| Compound | System | Functional | Remark | Isotropic hyperfine interaction with the ²⁹Si nucleus [MHz] | Silicon-29 dipolar hyperfine coupling constant (A∥ − A_iso)/2 [MHz] |
|---|---|---|---|---|---|
| Si | H_i–Fe_i, charge +2, spin 3/2, about Cs symmetry, nucleus: Si with 4 Si at 2.34 to 2.36 Å, 4.79 Å from the atom with the most spin, mean of 2 alike | HSE06 | the isotropic part lacks core polarization | -2.33 | -0.73 |